Compound  Space group  Theory  Volume [Å³ per atom]
AgSn₂  Pnnm  AM05  25
In₆PAs₃Sb₂  P4̄m2  DFT-r2SCAN  30